In₃Se₂S (Cm) by PBEsol+D3(BJ) => computed smallest direct gap 0.341 eV
WO₃ (Cmcm) by DFT-PBE (remark: doubtful) => computed smallest direct gap 1.442 eV [lab value: WO3 (P21/c): smallest direct gap 3.5 eV (direct optical gap, photoelectrochemical)]